W₂Co₅Mo (space group Cmmm) was studied in DFT (PBEsol), where its average DOS within approximately ±0.4 eV of the Fermi level equals 0.982 states/eV per atom, its spin polarization ratio near the Fermi energy equals -3.11 % and its largest atomic spin magnetic moment equals 1.010 Bohr magnetons.
Within DFT (r2SCAN), an In atom occupying a Si lattice site in full-Heusler Co₂MnSi (1-in-8 replacement) is found to have an average DOS within approximately ±0.4 eV of the Fermi level of 0.314 states/eV per atom, a total spin magnetic moment of the cell of 39.01 Bohr magnetons and a largest atomic spin magnetic moment of 3.116 Bohr magnetons.
Si₂CGe (space group P4̄m2) was studied in DFT (PBE), where its average DOS within approximately ±0.4 eV of the Fermi level equals 0.195 states/eV per atom.
Within DFT (PBE), a Ni atom occupying a Fe lattice site (14-fold site) in Fe₈CN (space group Fm3̄m) (12.5% Ni-doped) is found to have an average DOS within approximately ±0.4 eV of the Fermi level of 0.902 states/eV per atom, a spin polarization ratio near the Fermi energy of -28.00 %, a total spin magnetic moment of the cell of 16.67 Bohr magnetons and a largest atomic spin magnetic moment of 3.012 Bohr magnetons.
Within DFT (r2SCAN), a neutral Pt-site vacancy in PtZn₂ (space group Fm3̄m) (periodic cell with 24 atoms) is found to have an average DOS within approximately ±0.4 eV of the Fermi level of 0.317 states/eV per atom.
Within DFT (PBE), a Se atom occupying a Sb lattice site in InGaSbAs (space group P3m1) (11.1% Se-doped) is found to have an average DOS within approximately ±0.4 eV of the Fermi level of 0.129 states/eV per atom.
TiTaC₂ (space group P2/m) was studied in AM05, where its average DOS within approximately ±0.4 eV of the Fermi level equals 0.293 states/eV per atom.
Within DFT (PBEsol), a Pd atom occupying a Ru lattice site in TaRuCo₂ (space group P4/mmm) (12.5% Pd-doped) is found to have an average DOS within approximately ±0.4 eV of the Fermi level of 1.070 states/eV per atom.